Computed values

According to r²SCAN, NaFe3Pd4 [Pmmm] has a net moment of 1.38 μB per atom.